crystal	symmetry	method	formation energy [eV/atom]	measured
CdMgB2O5	#7	r2SCAN	-2.42	-
Ga4V2Sc	#139	PBE	-0.41	-
Fr3CrO4F	I4/mcm	r2SCAN	-2.27	-
Ac2MgVO6	R-3	r²SCAN+U	-3.36	-
Mg2MnH7	Pmmn	r2SCAN	-0.21	-
PbTl2Te2	#166	r²SCAN+rVV10	-0.38	-
Be2Li11N5	#160	r2SCAN	-0.63	-
TaCsS3	#186	r²SCAN+rVV10	-1.36	-
Pb2TlF5	#63	r2SCAN	-2.35	-
BeCo(SeO3)2	C2	r²SCAN+U	-1.35	-
BaLiI2Br	#63	r2SCAN	-1.90	-
Cr3KS5	#11	PBE	-0.87	-
ordered W0.5Mo0.5O3	#26	r²SCAN+rVV10	-2.16	-
AgSbS2	#2	r²SCAN+rVV10	-0.26	AgSbS2 (phase not stated): formation enthalpy = -103 kJ/mol (298 K, EMF)
TaMnF6	#2	r²SCAN+U	-3.15	-
TlBrO3	R3m	r²SCANh	-0.19	TlBrO3 (phase not stated): formation enthalpy = -136.4 kJ/mol (298 K)